Calculations on SrCaY4O8 (Amm2) (-1.2% biaxial strain in the (001) plane) with DD-r2SCANH yield a calculated smallest direct gap of 5.719 eV.
Calculations on monoclinic Ca2ScAgTe4 (P2/m) with r2SCAN0 yield a calculated smallest direct gap of 2.184 eV.